Computed values

With HISS, we obtain for Li2BeSiTe4 (No. 82) (at 6 GPa) a calculated E_gap of 2.19 eV.
Calculations on Ag5H4F (R-3m) (on the lattice of Na5H4F) with PBEsol+D3(BJ) yield a calculated E_gap of 0.47 eV.
Calculations on Hf2PtSe3STe2 (Cm) with vdW-DF yield a calculated E_gap of 0.19 eV.
Calculations on AuO (No. 88) with hybrid DFT (HSE06) yield a calculated E_gap of 1.21 eV.